First-principles data

Within DFT (PBE), CuAu-ordered InGaP2 (P-4m2) is found to have an alloy formation enthalpy from the F-43m parent compounds InP and GaP of 25.09 meV per atom.